At the HSE level, PtS2O7 [Pnc2] shows a calculated band gap of 3.63 eV. At the GGA-PBE level, orthorhombic TiV₂B₂C [Cmmm] shows a calculated band gap of 0.00 eV. At the r²SCAN level, monoclinic HfOsPtSi [C2/m] shows a calculated band gap of 0.00 eV. According to HSE, MnUO4 [R-3m] has a calculated band gap of 2.43 eV. According to r2SCAN+rVV10, monoclinic CsPd₂Br₅ [C2/c] has a calculated band gap of 0.65 eV. According to HSE, orthorhombic Cs₃HgBr₅ [Pnma] has a calculated band gap of 3.38 eV. At the HSE level, monoclinic Bi₃ThO₄F₅ [P2₁/m] shows a calculated band gap of 4.70 eV. At the HSE level, monoclinic PdSnS₂ [C2/c] shows a calculated band gap of 0.28 eV. At the r2SCAN+U level, orthorhombic FeOBr [Pmmn] shows a calculated band gap of 1.66 eV. According to HSE, WMoTe4 [Pmn21] has a calculated band gap of 0.00 eV. At the r²SCAN level, tetragonal LiBaLaWO₆ [I-4] shows a calculated band gap of 3.57 eV. According to an optimally tuned hybrid with spin-orbit coupling, Li2SnS3 [C2/c] has a calculated band gap of 2.75 eV. As measured, it has a band gap of 2.38 eV (monoclinic). At the DD-r2SCANH level, monoclinic B₄P₂O₁₁ [Cm] shows a calculated band gap of 11.80 eV. According to r²SCAN, orthorhombic BaCrHO₂ [Ama2] has a calculated band gap of 2.01 eV. At the r²SCAN level, orthorhombic LiCa₂CoN₂ [Pmmm] shows a calculated band gap of 0.77 eV. At the r²SCAN level, orthorhombic Na₃Mo₄O₁₃ [Fmm2] shows a calculated band gap of 0.00 eV.